Computed values

| compound | symmetry | system | method | result |
|---|---|---|---|---|
| rhombohedral Y3In3ZrTe8 | R-3m | - | r²SCAN+rVV10 | average frequency weighted by the Y partial VDOS 130 cm-1; average frequency weighted by the In partial VDOS 61 cm-1; average frequency weighted by the Zr partial VDOS 131 cm-1; average frequency weighted by the Te partial VDOS 96 cm-1 |
| SrCaMgAs2 | Cmc21 | - | r²SCAN+rVV10 | isochoric specific heat capacity (298 K) 0.389 J/(g K) |
| orthorhombic Li2SnTeO6 | Pnn2 | electron transport | HSE06 + spin-orbit coupling | peak relaxation-time-normalized power factor at room temperature 2.8 ×10¹⁰ W/(m K² s); peak relaxation-time-normalized power factor at 600 K 7.7 ×10¹⁰ W/(m K² s); peak relaxation-time-normalized power factor at 900 K 14 ×10¹⁰ W/(m K² s) |
| triclinic RuP3O9 | P-1 | at a temperature of 300 K | DFT (r2SCAN) | phonon thermal conductivity 5.9 W/m·K; phonon thermal conductivity of the isotopically pure crystal 5.9 W/m·K; lattice thermal conductivity κL for 100 nm grains 4.0 W/m·K; lattice thermal diffusivity (D_lat) 3.3 mm²/s; isochoric heat capacity Cv 1.81 MJ/(m³ K); heat-capacity-weighted mean anharmonic linewidth relative to frequency (%) 1.3 |
| monoclinic La2Ni2O5 | C2/c | - | hybrid DFT (HSE06) | ε∞ 4.98; RI 2.23; birefringence Δn 0.065; electronic zero-frequency reflectivity R(0) 0.145; αel 15.6 Å³ per formula unit |
| SrCuP2O7 | P21/c | - | r²SCAN and HSE06 | total (electronic + ionic) dielectric constant 7.2 |
| LiNi2P3O10 | P21/m | at 300 K | r²SCAN+U | cubic force at classical thermal amplitudes (% of harmonic) 13; Γ_4ph as a percentage of Γ_total for heat-carrying phonons 10; percentage contribution of tunneling to thermal conductivity 8 |
| orthorhombic BaTa6O16 | Amm2 | - | DFT (r2SCAN) | max. electronic part of the linear EO coefficient r 0.37 pm/V |